Calculated properties

Task: estimate the r2SCAN+rVV10 result for the (01-12) surface of Ba3YScS6 (space group R-3c) (ending in half a plane of BaY over S).
Answer: computed forbidden gap width at the crystal surface 1.87 eV

Q: What does r2SCAN+rVV10 give for the (1110) surface plane of cadmium beryllium telluride CdBe<sub>4</sub>Te<sub>5</sub> (space group No. 119) (Te termination above CdBe<sub>4</sub>Te<sub>3</sub>)?
A: The computed forbidden gap width at the crystal surface is 1.87 eV.

Task: estimate the DFT (r2SCAN) result for the (001) surface plane of AgFSeSr (space group No. 129) (half a layer of Ag termination above Se).
Answer: computed forbidden gap width at the crystal surface 1.07 eV

Task: estimate the DFT (r2SCAN) result for the (0001) surface plane of GeO<sub>6</sub>SrTe (space group No. 149) (half a layer of Sr termination above 3 O).
Answer: computed forbidden gap width at the crystal surface 3.71 eV

Task: estimate the DFT (r2SCAN) result for the (11-1) surface plane of strontium vanadium oxide Sr<sub>2</sub>V<sub>2</sub>O<sub>7</sub> (space group No. 12) (2 O termination above V).
Answer: computed forbidden gap width at the crystal surface 3.35 eV

Task: estimate the DFT (r2SCAN) result for the (100) surface plane of kyawthuite (BiO<sub>4</sub>Sb) (half a layer of Bi termination above O).
Answer: computed forbidden gap width at the crystal surface 3.36 eV

Task: estimate the DFT (r2SCAN) result for the (100) surface plane of bismuth magnesium vanadium oxide BiMg<sub>2</sub>VO<sub>6</sub> (space group No. 62) (O termination above O and V).
Answer: computed forbidden gap width at the crystal surface 3.10 eV

Task: estimate the r2SCAN+rVV10 result for the (010) surface of Sr4Te3S (space group P2/c) (ending in Sr2TeS over 2 Sr).
Answer: computed forbidden gap width at the crystal surface 1.94 eV

Task: estimate the DFT (r2SCAN) result for the (110) surface of LiZnPO4·H2O (space group Pna21) (ending in H over O, half a plane of Li2H4, O, O, H and ZnPO2).
Answer: computed forbidden gap width at the crystal surface 4.37 eV

Task: estimate the DFT (r2SCAN) result for the (100) surface plane of CuGaO<sub>3</sub>SSr<sub>2</sub> (space group No. 129) (CuGaO3SSr2 termination above CuGaO3SSr2).
Answer: computed forbidden gap width at the crystal surface 0.49 eV

Task: estimate the DFT (r2SCAN) result for the (100) surface plane of ordered Sr<sub>0.5</sub>Ca<sub>0.5</sub>MoO<sub>4</sub> (space group No. 119) (2 O termination above SrCaMo<sub>2</sub>O<sub>4</sub>).
Answer: computed forbidden gap width at the crystal surface 3.98 eV

Task: estimate the r2SCAN+U result for the (001) surface plane of K2NiF4-type CrO<sub>4</sub>Sr<sub>2</sub> (O termination above Sr).
Answer: computed forbidden gap width at the crystal surface 0.61 eV